trigonal PbBrI in No. 156, +1.6% (0001) biaxial strain | r2SCAN+rVV10 | lowest optical phonon frequency at Γ (imaginary shown as negative) 60.74 1/cm